Calculated properties

r2SCAN meta-GGA predicts that a Sc-on-Zr substitution (ScZr) in cesium zirconate (Cmcm, #63) (1 in every 6 substituted) has a M_tot per cell of 1 μB and a highest spin moment of any atom of 0.682 μB.

r2SCAN meta-GGA gives a Se-on-I substitution (SeI) (next to 2 In, 3 Rb and 1 Tl) in Rb2TlInI4 (P2/m, #10) (1 in every 16 substituted) a M_tot per cell of 1 μB and a highest spin moment of any atom of 0.220 μB.

r2SCAN+SOC gives a neutral B vacancy (VB) in LiCa4B3N6 (Im-3m, #229) (calculated in a cell of 28 atoms) a M_tot per cell of 1 μB, a highest spin moment of any atom of 0.325 μB and a maximum on-site orbital magnetic moment (absolute value) of 0.005 μB.

r2SCAN+D3(BJ) predicts that an As-on-Se substitution (AsSe) (next to 3 Hf) in Hf2PtS4Se2 (P3m1, #156) (12.5% As substitution) (remark: doubtful: the moment doesn't fit the electron count, so bands are partly filled on this k-mesh) has a M_tot per cell of 0.743 μB and a highest spin moment of any atom of 0.201 μB.

r2SCAN+D3(BJ) gives a P-on-S substitution (PS) (site 4 of 4) in Hf2SnS4Se2 (P3m1, #156) (1 in every 16 substituted) (remark: doubtful: the moment doesn't fit the electron count, so bands are partly filled on this k-mesh) a M_tot per cell of 0.750 μB and a highest spin moment of any atom of 0.237 μB.

HSE06 hybrid DFT gives Ni substituting for Zn in zinc-blende ZnSe (F-43m) (6.25% Ni) a M_tot per cell of 2 μB.

vdW-DF2 predicts that a neutral Li interstitial defect (Li(i)) in YGe2TaO8 (I-4, #82) (calculated in a cell of 24 atoms) has a M_tot per cell of 0.999 μB and a highest spin moment of any atom of 0.340 μB.

AM05 gives neutral antisite Ti on the In sublattice (TiIn) in Ti3Au2In (P4/mmm, #123) (calculated in a cell of 24 atoms) (remark: doubtful) a M_tot per cell of 0.012 μB.

rVV10 predicts that a neutral At vacancy (VAt) in LaSAt (R-3m, #166) (calculated in a cell of 24 atoms) (remark: doubtful: the moment doesn't fit the electron count, so bands are partly filled on this k-mesh) has a M_tot per cell of 0.566 μB and a highest spin moment of any atom of 0.051 μB.

r2SCAN meta-GGA gives Sb substituting for Ge in GeS2 (I-42d) (1 in 16) a M_tot per cell of 1 μB and a highest spin moment of any atom of 0.126 μB.

DFT (PBEsol) predicts that an Y-on-Cd substitution (YCd) in wurtz-stannite Cu2CdSiS4 (1 in every 4 substituted) (remark: doubtful: the moment doesn't fit the electron count, so bands are partly filled on this k-mesh) has a M_tot per cell of 0.778 μB and a highest spin moment of any atom of 0.170 μB.

r2SCAN meta-GGA gives a neutral O vacancy (VO) (next to 3 Co and 1 Ti) in inverse spinel cobalt orthotitanate (Imma, #74) (calculated in a cell of 28 atoms) (remark: not the ground state) a M_tot per cell of 22 μB and a highest spin moment of any atom of 2.622 μB.

r2SCAN meta-GGA gives a Re-on-Sb substitution (ReSb) (next to 6 Se) in Sb2Se2Te (R3m, #160) (12.5% Re substitution) a M_tot per cell of 2 μB and a highest spin moment of any atom of 1.243 μB.

TASK predicts that Pb substituting for V (site 1 of 2) in Cs2NaVF6 (R-3m) (1 in 4) has a M_tot per cell of 5 μB and a highest spin moment of any atom of 1.914 μB.

LMBJ predicts that a neutral N vacancy (site 3 of 6) in Sc4In3AlN8 (Pmm2) (32-atom cell) (remark: doubtful) has a M_tot per cell of 0.378 μB and a highest spin moment of any atom of 0.077 μB.

AM05 predicts that Mn substituting for Sc (4-fold site) in Sc3Al3N2O6 (C2/m) (1 in 6) has a M_tot per cell of 4 μB and a highest spin moment of any atom of 3.609 μB.